r2SCAN+U predicts that La7AgMn8O24 (Pm-3m) has a heat of formation of -2.79 eV/atom.

DFT (r2SCAN) predicts that two-layer pseudowollastonite (calcium metasilicate) has a heat of formation of -3.26 eV/atom. Experimentally, it has a formation enthalpy of -1629.5 kJ/mol (pseudowollastonite, 298 K).

DFT (r2SCAN) predicts that Y5Pt2O12 (C2/m) has a heat of formation of -2.80 eV/atom.

DFT (r2SCAN) predicts that CuAuF6 (R-3) has a heat of formation of -1.37 eV/atom.